formula & symmetry & theory & cell volume per atom [A^3/atom] \\
\hline
MgZnZr6O2 & Fm-3m & HSE12 & 17.6 \\